* copper bismuth oxide (CuBiO₃) (space group P2₁/c): r2SCAN+D3(BJ)-ATM (remark: doubtful) electron effective mass 1.35 m₀
* barium lead hafnium oxide (BaPbHf₂O₆) (space group Fm3̄m): SCAN electron effective mass 0.38 m₀
* strontium scandium bismuth oxide (Sr₂ScBiO₆) (space group R3̄): GGA-PBEsol electron effective mass 0.64 m₀
* Al2 Rb2 S1 Se3 (space group P1): r²SCAN electron effective mass 0.29 m₀